Computed values

[r2SCAN+U] Ba4Mn3Po(PO4)8 [C2/m]: formation energy per atom = -2.58 eV atom⁻¹